Within RPBE//r²SCAN+rVV10, the reaction FeCl2* + F* + HCl(g) → FeCl3* + HF(g) at a top Fe atom (originally bonded to 5 F) on FeF$_3$(01$\bar{1}$2), fivefold site (simulation cell with a 1.33 nm² cross-section parallel to the surface) (remark: not checked against measurements; a state may be metastable) is found to have a reaction energy of the ligand's uptake of 0.08 eV.
Within RPBE//r²SCAN+rVV10, the reaction Co(N2H4)* + N2H4(g) → Co(N2H4)2* at the added Co atom (originally bonded to 4 Cl) on CoCl$_2$(10$\bar{1}$4) carrying one additional CoCl$_2$ formula unit (simulation cell with a 1.49 nm² cross-section parallel to the surface) (remark: not checked against measurements; its electronic state is in doubt) is found to have a reaction energy of the ligand's uptake of -0.49 eV.